With SevenNet-0 (machine-learned potential), we obtain for GeHf2O6 (C222) a ΔE_f of -2.77 eV/atom.
With DFT (LDA), we obtain for B2 CuTi (remark: doubtful) a magnetic moment of 0.28 Bohr magnetons per atom.